Simulation summary

r2SCAN+rVV10 on rescaled r2SCAN geometries predicts that F_i migration in tantalum mononitride (TaN) in P-6m2, hexagonal (remark: not checked against measurements; a lower path may have been missed) has a migration barrier for diffusion along [001] (without zero-point energy) of 3.80 eV and a migration barrier for diffusion along [001] (with zero-point energy from r2SCAN) of 3.76 eV.
r2SCAN gives Ar migration by the interstitial mechanism in CuAl2 in I4/mcm (remark: not checked against measurements; the small cell strains the interstitial, raising its energy; the small cell strains the saddle, raising its energy) a migration barrier for diffusion along [001] (without zero-point energy) of 0.29 eV and a migration barrier for diffusion along [001] (with zero-point energy) of 0.29 eV.
RPBE on rescaled r2SCAN geometries gives C_i migration in dititanium nitride (Ti2N) in P4_2/mnm, tetragonal (in its equilibrium configuration C kicks out a host N atom and occupies its site) (remark: not checked against measurements; the lowest interstitial has a host atom off its site, which may take a high barrier to reach; in the undisturbed crystal it would dissolve less, bind to vacancies much more strongly and perhaps move faster; reaching this path from the most stable site may cost more) a migration barrier for diffusion along [001] (without zero-point energy) of 0.82 eV and a migration barrier for diffusion along [001] (with zero-point energy from r2SCAN) of 0.80 eV.
PBEsol on rescaled r2SCAN geometries predicts that O_i migration in titanium disilicide (TiSi2) in Cmcm, orthorhombic (remark: not checked against measurements; reaching this path from the most stable site may cost more) has a migration barrier for diffusion along [001] (without zero-point energy) of 0.67 eV and a migration barrier for diffusion along [001] (with zero-point energy from r2SCAN) of 0.64 eV.
r2SCAN gives B_i migration in tungsten disilicide (WSi2) in I4/mmm, tetragonal (remark: not checked against measurements) a migration barrier for diffusion along [001] (without zero-point energy) of 2.05 eV and a migration barrier for diffusion along [001] (with zero-point energy) of 2.02 eV.
r2SCAN gives O_i migration in osmium (Os) in P6_3/mmc, hexagonal (remark: this method missed its lab check on diffusivities; reaching this path from the most stable site may cost more) a migration barrier for diffusion along [001] (without zero-point energy) of 1.58 eV and a migration barrier for diffusion along [001] (with zero-point energy) of 1.55 eV.
RPBE on rescaled r2SCAN geometries predicts that H_i migration in rhenium (Re) in P6_3/mmc, hexagonal (remark: the same calculation in r2SCAN missed its lab check on activation energies) has a migration barrier for diffusion along [001] (without zero-point energy) of 0.44 eV and a migration barrier for diffusion along [001] (with zero-point energy from r2SCAN) of 0.52 eV.
RPBE on rescaled r2SCAN geometries gives H_i migration in iridium dioxide (IrO2) in P4_2/mnm, tetragonal (remark: not checked against measurements) a migration barrier for diffusion along [001] (without zero-point energy) of 0.89 eV and a migration barrier for diffusion along [001] (with zero-point energy from r2SCAN) of 0.74 eV.